DFT results

| crystal | space group | system | method | remark | result |
|---|---|---|---|---|---|
| interstitial H near the interface of SiO2 on Si0.5Ge0.5(001) strained to Si | - | 8.4 Å into the Si0.5Ge0.5 from interface 1, bonded to 1 Ge + 1 Si at charge +1, bonded to 1 Si at charge -1 | HSE06 | one site in one model; this method missed its lab check | +1/-1 trap level above the Si0.5Ge0.5 valence band edge 0.23 eV; conduction band minimum of Si0.5Ge0.5 minus the (+1/-1) charge transition level 0.50 eV; ε(+1/-1) − E_VBM, a-SiO2 4.20 eV; EC − Et (+1/-1, a-SiO2) 3.27 eV |
| Ag6 cluster on Al(111) | - | lowest-energy 2D structure, lying flat | r2SCAN+rVV10 | - | d_min(Ag-Ag) in the cluster 2.80 Å; shortest interatomic distance to Al in the surface 2.63 Å; ms of the cluster (Hirshfeld, net) 0.0 Bohr magnetons; adhesion energy of the cluster to the support, without cluster relaxation energy (positive = attractive) 7.66 eV |
| the gas-phase reaction InMe2(NHMe) → InHMe2 + HN=CH2 | - | - | ωB97M(2)//PBE0-D3(BJ) | not checked against measurements | enthalpy of activation at 298 K (one step) 143.6 kJ/mol |
| GeI2⁻ formation by electron attachment to gas-phase GeClI2 with loss of a neutral chlorine atom | - | - | CCSD(T)//ωB97X-D3(BJ) | not checked against measurements | thermochemical threshold at 0 K 0.27 eV |
| In2O3 (amorphous) | - | O atom (bonded to 3 In; 2.28 Å from the defect) at an O vacancy holding two H (charge +2; as one H on metal and a hydroxyl; the missing O was bonded to 4 In; nearest metals In at 1.9 Å, In at 2.2 Å, In at 2.3 Å, In at 2.5 Å and In at 3.7 Å) | HSE06 on r2SCAN geometries | such values missed their lab check; a learned potential made the glass | nuclear quadrupole coupling constant C_Q of ¹⁷O 3.48 MHz |
| amorphous InGaZnO4 (cooled at 3 K/ps) | - | Ga atom (bonded to 4 O; 3.25 Å from the defect) at an O vacancy holding one H (charge +1; as H on metal; the missing O was bonded to 1 In and 2 Ga; nearest metals Ga at 1.5 Å, Ga at 2.0 Å, In at 2.5 Å, In at 3.2 Å and Ga at 3.6 Å) | r²SCAN | not checked against measurements; a learned potential made the glass; includes a lasting rearrangement of the glass; without the cell's charged background, about 0.2 eV higher per unit of positive charge; with the core hole its sign may differ | initial-state Ga 1s core-level shift (CLS) from the mean Ga binding energy in the defect-free film 0.22 eV; Ga 1s binding energy shift in the initial-state approximation, relative to the same atom without the defect -0.07 eV |
| thermal ALD of Mo on Mo(110) from Mo(PF3)6, then chd | - | doses: 10 Pa for 2 s then 100 Pa for 10 s, with 5 s purges, chd: 1,3-cyclohexadiene | a mean-field microkinetic model on r2SCAN+rVV10//rev-vdW-DF2 (worse than guessing on published processes) | this model missed its lab check; no growth of Mo, with solid C favoured; that may be false, as this functional puts deposition too far uphill | net Mo deposition per ALD cycle at 100 °C 0.00 atoms/nm²; net Mo deposition per ALD cycle at 200 °C 0.00 atoms/nm²; net Mo deposition per ALD cycle at 300 °C 0.00 atoms/nm²; net Mo deposition per ALD cycle at 400 °C 0.00 atoms/nm² |
| Si–O bond cleavage in SiF3-OSi(OSiH3)3 (a cluster model of SiO2) by HF together with H3O⁺ in aqueous solution | - | with 3 extra water molecules treated explicitly, 1 mol L⁻¹ preassembled etchant, via an associative pathway | ωB97M-V/C-PCM//B3LYP-D4 | this method missed its lab check | ΔG‡ of TS4 (Si–O bond scission) measured from the separated reactants at 25 °C 67.0 kJ/mol; ΔG of the product complex vs. separated reactants (25 °C) 55.7 kJ/mol |
| H2O2-mediated Mo–O bond scission in the MoO3 model cluster MoO2(OH)-OMoO2OH in water without cleavage of the etchant's O–O bond | - | microsolvated by 3 extra waters, 1 mol/L etchant, metal binds the entering ligand first | PBE0-D3(BJ)/SMD//B3LYP-D4 | this method missed its lab check; in ωB97M-V/SMD it lies below a neighboring minimum, so is no barrier from that side; includes the metal's uptake of water; the metal may hold too few waters; forms with a further bridge, which can be much lower, were left out | Gibbs energy ΔG of transition state 2 (transfer of hydrogen) relative to the infinitely separated reactants at 25 °C 19.5 kJ/mol |
| a free-standing (110) film of 6 cation layers cut from tetragonal (P42/nmc) HfO2 | - | indexed on a 3.6 × 3.6 × 5.2 Å cell, with 1 × (O replaced by 2 F) on each face per 26 Å² cell | HSE06 on r2SCAN+rVV10 geometries | not checked against measurements; it may have no barrier to the lower form; only metastable | surface energy σ (mean of both faces, relative to the crystal and free HF and H2O at 0 K) 0.3 J m-2; energy above the monoclinic bulk (space group P21/c), with HF and H2O referenced to the free molecules at 0 K 240.8 meV per cation; magnitude of the vacuum potential step across the slab 0.14 eV |
| polar Pca2₁ phase of Hf0.5Zr0.5O2 with 6.25 cat.% Lu and 6.25 cat.% Ta | - | no applied stress, Hf14Zr14Lu2Ta2O64 quasirandom supercell (one configuration), homogeneous reversal via polar-spacer layer interchange | r2SCAN+rVV10 | this method missed its lab check; another path to the same state is lower; real films switch at far lower fields | homogeneous-switching coercive field from the path's steepest slope, forward 15.0 MV/cm; intrinsic coercive field from the maximum slope of the switching path, backward 15.2 MV/cm |
| F on O's site in amorphous In-Zn oxide (In:Zn = 2:1) | - | at an O site originally bonded to In at 2.05 Å, In at 2.11 Å, In at 2.13 Å | r²SCAN | a learned potential made the glass; not checked against measurements; one site in one model | V_O filling energy per ½F2 (charge 0 vacant, +1 occupied, εF at the CBM, negative if energy is released) -4.75 eV; V_O filling energy per ½F2 (charge +2 vacant, +1 occupied, εF at the CBM, negative if energy is released) -4.32 eV |
| the gas-phase protolysis Ni(CH2CHCH2)2 + HCOOH → Ni(CH2CHCH2)(HCOO) + CH3CHCH2 | - | - | ωB97X-D3(BJ) | - | Ni–C bond distance (reacting bond, first reactant) 1.97 Å; Mayer bond order of the reacting Ni-C bond in the first reactant 1.75; Hirshfeld stockholder charge of the first reactant's nickel atom 0.10 e; second reactant's reacting H–O bond length 0.97 Å; second-reactant Mayer bond order for the H–O bond that undergoes reaction 0.95 |
| first intermediate in the aqueous cleavage of the Si-Si bond of SiH2(OH)-SiF3 (a cluster model of silicon) by OH⁻ | - | 3 further explicit waters, etchant at 1 mol/L, associative path; at this point: adduct | B3LYP-D4/C-PCM | - | interatomic distance r(Si-Si) for the bond to the departing group 2.561 Å |
| amorphous ZrO2 between TiN(001) electrodes with 5.2 more O per nm² | - | model's only O atom bonded to two Ti and one Zr in the amorphous ZrO2 in a stack | PBEsol on r2SCAN geometries | atoms' shifts narrowly missed their lab check; one small model of the interface; the shift's zero is unsure by a few tenths of an eV | initial-state O 1s binding-energy shift (relative to the mean line 3 to 5.5 Å from the metal in the amorphous ZrO2) 0.17 eV |
| hafnon (HfO4Si) | - | oxygen–silicon divacancy (V_O–V_Si), charge -1, spin 1/2, about C1 symmetry, nucleus: O with 1 Si at 1.62 Å and 2 Hf at 2.25 to 2.27 Å, 2.22 Å from the atom with the most spin | r2SCAN on HSE06 geometries | this charge is never the stable one | ¹⁷O quadrupole coupling constant -3.89 MHz; site spin magnetisation (Voronoi-cell integration) 0.089 electrons |
| oxygen vacancy in amorphous In–Zn–O (In:Zn = 5:1) | - | EF at the CBM, referenced to ½O2 | HISS | a learned potential made the glass; not checked against measurements; some of its traps are shallow in r2SCAN, and may ionise in a larger cell | site-to-site standard deviation of the formation energy in charge state 0 0.65 eV |
| Et2O adsorbed on hydroxylated α-Al2O3(0001), with 15.3 bridging OH per nm² | - | molecularly adsorbed at 0.73 per nm² | r2SCAN+rVV10 | - | E_def(surface) 0.03 eV; molecular deformation energy on adsorption 0.07 eV; ΔE_int of the deformed adsorbate and slab -0.80 eV; dispersion component of the adsorption energy from the nonlocal correlation functional -0.33 eV |
| gaseous Hf(OMe)4(CO) | - | name: carbonyltetramethoxohafnium | ωB97X-D3(BJ) | - | shortest Hf–O bond length (central atom to ligand) 1.928 Å; max. central atom-ligand distance d(Hf-O) 1.940 Å; center-to-ligand Hf-C separation 2.914 Å; smallest angle subtended at hafnium by its carbon and oxygen neighbours 68 deg; θ_max(C–Hf–O) 175 deg; smallest angle subtended at hafnium by two bonded oxygen atoms 106 deg |
| wurtzite AlN | P63mc | N on Al's site, net spin 1 μB at charge -1 and 2 μB at charge -2 | r²SCAN | - | mass-weighted lattice relaxation ΔQ between the -1 and -2 charge states 5.02 amu^½ Å; maximum displacement of any atom between the q = -1 and q = -2 geometries 0.98 Å |
| zincblende BP | F-43m, cubic | substitutional Y impurity at the B site (Y_B), neutral, Y relaxed off-center, defect concentration 1 × 10²⁰ cm⁻³ | r2SCAN + T-matrix and Boltzmann transport | this method missed its lab check; may not be converged in the phonon mesh | lattice thermal conductivity κL at 200 K 160 W m⁻¹ K⁻¹; lattice thermal conductivity κL at 400 K 91.3 W m⁻¹ K⁻¹; lattice thermal conductivity κL at 600 K 70.8 W m⁻¹ K⁻¹ |
| pristine (001) facet of C54-type TiSi2 | - | C atom (bonded to 3 F and C; C-F 1.34 to 1.35 Å, C-C 1.52 Å) of intact adsorbed hexafluoroacetylacetone (enol), 0.64 nm⁻² coverage | r2SCAN ΔSCF on r2SCAN+rVV10 geometries | not checked against measurements; the thin slab distorts; the surface is metastable, as it has a lower form | core-level C 1s binding-energy shift (relative to C bonded to 3 F and C in gaseous Hhfac, 1.32, 1.34, 1.35 and 1.54 Å from its heavy neighbours, after adding the adsorbate-free surface's work function) -2.56 eV; initial-state part of the C 1s shift (relative to C bonded to 3 F and C in gaseous Hhfac, 1.32, 1.34, 1.35 and 1.54 Å from its heavy neighbours, after adding the adsorbate-free surface's work function) -0.63 eV; final-state (screening) part of the C 1s shift (relative to C bonded to 3 F and C in gaseous Hhfac, 1.32, 1.34, 1.35 and 1.54 Å from its heavy neighbours, after adding the adsorbate-free surface's work function) -1.93 eV |
| gaseous RhBr(CO) | - | name: bromo(carbonyl)rhodium | ωB97M-V//ωB97X-D3(BJ) | - | spin degeneracy of the electronic ground state 3 |
| amorphous In-Zn oxide (In:Zn = 1:3) | - | In atom (bonded to 6 O at 2.11 to 2.40 Å), defect-free, quenched sample 2 | r2SCAN with semicore states | such values missed their lab check, which had only other elements; a learned potential made the glass | C_Q(¹¹⁵In) -211 MHz |
| the gas-phase dissociation SO2Br2 → SO2Br + Br | - | - | CCSD(T)//ωB97X-D3(BJ) | not checked against measurements | bond dissociation energy D_0 1.80 eV |
| amorphous indium gallium zinc oxide with an atomic ratio of In:Ga:Zn = 2:3:1 | - | Ga atom (bonded to 4 O; 2.32 Å from the defect) at an O vacancy (charge +2; the missing O was bonded to 1 In and 2 Ga; nearest metals In at 2.1 Å, Ga at 2.3 Å, Ga at 2.5 Å, Ga at 2.6 Å and Ga at 3.5 Å) | r²SCAN | such values missed their lab check; a learned potential made the glass; the sign means little, as η is near 1 | NQCC C_Q for Ga-71 16.3 MHz; electric-field-gradient (EFG) asymmetry η 0.91 |
| alpha-quartz O2Si | P3221, trigonal | oxygen–silicon divacancy (V_O–V_Si), charge 0, atom: O with 1 O at 1.49 Å and 1 Si at 1.70 Å, 1.3 Å from the defect | r²SCAN | the pair came apart as it relaxed | net Bader charge on O in the ground state -0.78 e; Bader charge difference Δq of O (defective minus pristine crystal) 0.84 e |
| amorphous TiO2 with 4.1 OH/nm², functionalized by O-H* + MoO2Cl2 → O-MoO2Cl* + HCl | - | reaction MoO2Cl* + H2 → MoHO2* + HCl, 1.46 nm² surface unit cell | rev-vdW-DF2//r2SCAN+rVV10 | not checked against measurements; one patch of a glass that a learned potential made; the precursor's own reaction is doubtful | barrier height measured from the adsorbed state 1.27 eV; energy of the transition state with respect to the separated reactants 1.23 eV; reaction energy to the adsorbed products, relative to the separated reactants 0.76 eV; reaction energy between isolated reactants and isolated products 1.14 eV; desorption energy of the gaseous by-product 0.38 eV |
| Si(OSiH3)2(OH)–OSiH3 + H3O⁺(aq) (Si–O acid hydrolysis, SiO2 cluster model) | - | associative attack at 1 molar etchant, with 3 more water molecules included explicitly | ωB97M-V/C-PCM//B3LYP-D4 | this method missed its lab check; probably too high, as the hydronium must stay beside the bond | free energy of the pre-reaction complex with respect to the isolated reactants at 25 °C 43.1 kJ/mol; G_rel of the 1st TS (forming Si–O bond, 25 °C, zero at separated reactants) 93.5 kJ/mol; ΔG of the first intermediate (adduct) vs. separated reactants at 25 °C 95.2 kJ/mol; ΔG(TS3, Si–O cleavage + H transfer) vs. separated reactants at 25 °C 91.5 kJ/mol; ΔG of the product complex vs. separated reactants (25 °C) 55.4 kJ/mol |
| gas-phase reaction Al(tBu)Cl2 → AlCl2 + tBu | - | - | ωB97M(2)//PBE0-D3(BJ) | not checked against measurements | bond dissociation enthalpy (BDE) at 298 K 301.0 kJ/mol |
| rhombohedral O6Pb2TiZr | R3m, rhombohedral | substitutional Nb impurity at the Zr site (Nb_Zr) | HSE06 | this method missed its lab check | most positive thermodynamically stable charge state 1 e |
| wurtzite AlN with Ge on 6.25% of the cation sites and compensating vacancies on 2.08% of the cation sites | - | stress-free, one quasi-random Al44Ge3N48 cell, uniform polarization reversal through the layered hexagonal structure | HSE06 on r2SCAN+rVV10 geometries | not checked against measurements | energy barrier to polarisation reversal, ΔEb 224.5 meV per formula unit |